Compound & Space group & Case & Functional & Remark & Result \\
\hline
Ta$_{4}$ReWMn$_{2}$ & Pmm2, No. 25 & - & TPSS & doubtful: it includes the strain energy of another functional's geometry & formation enthalpy -0.24 eV/atom \\
Li2CaBr4 & C2/m & (110) surface, 4.0 Å film & HISS & - & theoretical bandgap energy 5.89 eV \\
ZrPd$_{6}$Au$_{2}$ & C2/m, No. 12 & neutral V$_\text{Pd}$ (next to 4 Au, 5 Pd and 3 Zr), vs. pure elements, 36 atoms/cell & HSE & doubtful: it includes the strain energy of another functional's geometry & defect formation enthalpy ΔH$_{f}$ 1.82 eV \\
Cd$_{6}$Te$_{5}$Se & Cm, No. 8 & - & r²SCAN & - & formation enthalpy -0.59 eV/atom \\